First-principles data

rhombohedral intermetallic Mg<sub>4</sub>AuSn (space group No. 166), Ga-on-Mg substitution (10-fold site), 1 in 16 by DFT-LDA -> DOS within ~0.4 eV of E<sub>F</sub> 0.370 states/eV per atom
rhombohedral Ge<sub>5</sub>SSe<sub>3</sub>Te(11-20) surface (space group No. 160), 5.9 Å film by DFT-LDA (remark: doubtful: it includes the strain energy of another functional's geometry) -> specific surface energy 0.50 J/m²